one-shot HSE06 on r2SCAN+rVV10 orbitals and geometries predicts that a free-standing (100) slab of polar orthorhombic (Pca21) Hf0.5Zr0.5O2 with 8 cation layers (c is the polar axis, cation planes alternate between Hf and Zr, equilibrium in-plane lattice, areas of the original cut, nothing adsorbed, face names follow the as-cut polarization) (remark: not checked against measurements; the film left that phase as it relaxed, and what it became depends on the search; the k-mesh can miss a band edge) has a surface ionization energy at the positive end of the polarization of 9.12 eV, an ionisation potential at the negatively polarised face of 9.12 eV, an EA (positive polar face) of 3.40 eV, an EA of the negatively polarized surface of 3.39 eV and a computed energy band gap (counting any surface states) of 5.72 eV.
HSE06 on r2SCAN+rVV10 geometries predicts that a slab model of the monoclinic ZrO2 (001) surface (P21/c, free-standing, 4 cation layers) (no adsorbates) (remark: this method missed its lab check; the k-mesh can miss a band edge) has an IP (bulk VBM, average of both sides) of 8.36 eV.